Calculated properties

reaction SiC* → C* + Si* on γ-TiAl(110) by non-spin-polarized r2SCAN+rVV10//rev-vdW-DF2 (remark: the same calculation in rev-vdW-DF2 missed its lab check; these minima needn't be the lowest) → forward activation energy from the local minimum immediately preceding the transition state 0.741 eV, transition-state energy relative to the local minimum just after it on the reaction path 0.260 eV